Simulation summary

crystal	symmetry	system	method	remark	result
orthorhombic ZrCaO<sub>3</sub>	Pnma	C substitutional on O (C<sub>O</sub>) (3-fold site), 1 in every 24 substituted	r2SCAN meta-GGA	-	total spin magnetic moment of the cell 2 μB
Mo<sub>3</sub>WSe<sub>6</sub>Te<sub>2</sub>	Cm	Bi substitutional on Se (Bi<sub>Se</sub>) (site 1 of 3), 1 in every 12 substituted	r2SCAN+rVV10	doubtful: the moment doesn't fit the electron count, so bands are partly filled on this k-mesh	total spin magnetic moment of the cell 0.833 μB; largest local spin magnetic moment μ<sub>spin</sub> 0.157 μB
Zn<sub>3</sub>HgS<sub>3</sub>Te	Cm	neutral Hg vacancy (V<sub>Hg</sub>), 32-site supercell	PBEsol+D3(BJ)	doubtful	total spin magnetic moment of the cell 0.426 μB; largest local spin magnetic moment μ<sub>spin</sub> 0.065 μB
VLi<sub>2</sub>GeO<sub>5</sub>	P4/nmm	Mg substitutional on Li (Mg<sub>Li</sub>), 25% Mg doping	HLE16	-	total spin magnetic moment of the cell 3.001 μB; largest local spin magnetic moment μ<sub>spin</sub> 1.813 μB
okayamalite (Ca<sub>2</sub>B<sub>2</sub>SiO<sub>7</sub>)	-	Y substitutional on Ca (Y<sub>Ca</sub>), 1 in every 8 substituted	r2SCAN+D3(BJ)	-	total spin magnetic moment of the cell 1 μB; largest local spin magnetic moment μ<sub>spin</sub> 0.265 μB
TiSnO<sub>3</sub>	P-1	vanadium substitutional on Ti, 1 in every 6 substituted	rVV10	doubtful: it relaxed to a cell whose proportions differ from the given one's by over 8%	total spin magnetic moment of the cell 1 μB; largest local spin magnetic moment μ<sub>spin</sub> 0.750 μB
InNaK<sub>2</sub>I<sub>4</sub>	P2/m	neutral K vacancy (V<sub>K</sub>) (site 1 of 2), 32-site supercell	DFT-LDA	-	total spin magnetic moment of the cell 0.996 μB; largest local spin magnetic moment μ<sub>spin</sub> 0.365 μB
Zn<sub>3</sub>Mg<sub>5</sub>O<sub>8</sub>	F222	neutral F at an interstitial site (F<sub>i</sub>), 32-site supercell	MS1	-	total spin magnetic moment of the cell 1 μB; largest local spin magnetic moment μ<sub>spin</sub> 0.629 μB
Ga<sub>7</sub>N<sub>2</sub>P<sub>5</sub>	I-4m2	Cd substitutional on Ga (Cd<sub>Ga</sub>) (site 4 of 4), 14.3% Cd doping	r2SCAN+rVV10	doubtful	total spin magnetic moment of the cell 0.209 μB; largest local spin magnetic moment μ<sub>spin</sub> 0.121 μB
Cr<sub>5</sub>KSe<sub>8</sub>	C2/m	neutral Se vacancy (V<sub>Se</sub>) (site 3 of 4), 28-site supercell	r2SCAN+rVV10	-	total spin magnetic moment of the cell 32 μB; largest local spin magnetic moment μ<sub>spin</sub> 3.419 μB
tetragonal GaAgS<sub>2</sub>	-	Te substitutional on Ag (Te<sub>Ag</sub>), 25% Te doping	DFT-LDA	doubtful: the moment doesn't fit the electron count, so bands are partly filled on this k-mesh	total spin magnetic moment of the cell 0.771 μB; largest local spin magnetic moment μ<sub>spin</sub> 0.217 μB
scheelite WCaO<sub>4</sub>	-	Mn substitutional on Ca (Mn<sub>Ca</sub>), 25% Mn doping	GGA-PBEsol	-	total spin magnetic moment of the cell 5 μB; largest local spin magnetic moment μ<sub>spin</sub> 4.440 μB